Calculated properties

Task: estimate the r²SCAN result for the 99Ru Mössbauer spectrum of HfTa2Ru3 (Cmmm).
Answer: average Mössbauer isomer shift (IS) referenced to ruthenium metal -0.04 mm/s

Q: What does r²SCAN give for the 99Ru Mössbauer effect in Ta2Ru5AlB2 (P4/mbm, no. 127)?
A: The average Mössbauer isomer shift (IS) referenced to ruthenium metal is -0.19 mm/s.

Q: What does r²SCAN give for the 99Ru Mössbauer effect in VRu3P2 (Pmc21, no. 26)?
A: The average Mössbauer isomer shift (IS) referenced to ruthenium metal is -0.40 mm/s.

Q: What does r²SCAN give for the 99Ru Mössbauer spectrum of Nb4Ru5In (P4/mmm)?
A: The average Mössbauer isomer shift (IS) referenced to ruthenium metal is -0.11 mm/s.

Q: What does r²SCAN give for the 99Ru Mössbauer effect in ZrNb5Ru6 (P2/m, no. 10)?
A: The average Mössbauer isomer shift (IS) referenced to ruthenium metal is 0.01 mm/s.

Q: What does r²SCAN give for the 99Ru Mössbauer effect in Ru5Al4Sn (P4/mmm, no. 123)?
A: The average Mössbauer isomer shift (IS) referenced to ruthenium metal is -0.47 mm/s.

Task: estimate the r²SCAN result for the 99Ru Mössbauer effect in LaYRu (P-62m, no. 189).
Answer: average Mössbauer isomer shift (IS) referenced to ruthenium metal 0.17 mm/s

Task: estimate the r²SCAN result for the 99Ru Mössbauer effect in Ta2VRu3 (Pmma, no. 51).
Answer: average Mössbauer isomer shift (IS) referenced to ruthenium metal 0.03 mm/s

Task: estimate the r²SCAN result for the 99Ru Mössbauer effect in NiRu4Ga5 (P4/mmm, no. 123).
Answer: average Mössbauer isomer shift (IS) referenced to ruthenium metal -0.59 mm/s

Task: estimate the r²SCAN result for the 99Ru Mössbauer spectrum of Hf2Ru3Ga (P4/mmm).
Answer: average Mössbauer isomer shift (IS) referenced to ruthenium metal -0.28 mm/s

Q: What does r²SCAN give for the 99Ru Mössbauer effect in Ru4Zn3 (I4/mmm, no. 139)?
A: The average Mössbauer isomer shift (IS) referenced to ruthenium metal is -0.13 mm/s.

Task: estimate the r²SCAN result for the 99Ru Mössbauer effect in Ru4Ga3Ge (Pmmm, no. 47).
Answer: average Mössbauer isomer shift (IS) referenced to ruthenium metal -0.60 mm/s

Task: estimate the r²SCAN result for the 99Ru Mössbauer spectrum of Hf5Ru4Al (P4/mmm).
Answer: average Mössbauer isomer shift (IS) referenced to ruthenium metal -0.10 mm/s

Task: estimate the r²SCAN result for the 99Ru Mössbauer effect in Ru6Ga5Sb (Immm, no. 71).
Answer: average Mössbauer isomer shift (IS) referenced to ruthenium metal -0.64 mm/s

Q: What does r²SCAN give for the 99Ru Mössbauer effect in Y6RuIn2 (Pmm2, no. 25)?
A: The average Mössbauer isomer shift (IS) referenced to ruthenium metal is 0.16 mm/s.

Task: estimate the r²SCAN result for the 99Ru Mössbauer spectrum of Sc4Ru3Sn (R-3m).
Answer: average Mössbauer isomer shift (IS) referenced to ruthenium metal -0.14 mm/s